Computed values

Compound & Symmetry & Case & Functional & Calculated VBM–CBM gap [eV] \\
\hline
SnPt$_{2}$S$_{6}$ & P-3m1, no. 164 & +1% (0001) biaxial strain & PBE+D3(BJ) & 0.2 \\